ordered Hf0.5Zr0.5O2 [P-4m2, No. 115] (+3.38% [110]/[001] shear strain) was studied in PW91, where its calculated band gap equals 4.27 eV.
GdAuIn [P-62m] (+1.5% shear strain between [11-20] and [0001]) was studied in DFT (PBE), where its calculated band gap equals 0.00 eV.
Within HSE06@PBE, As3IZn2 [C2/c, No. 15] (uniaxially strained by -1.5% along [010]) is found to have a calculated band gap of 1.64 eV.
CGe5 [P-62m, No. 189] (under biaxial strain of +2% in the (0001) plane, other dimensions fixed) was studied in DFT-LDA, where its calculated band gap equals 0.00 eV.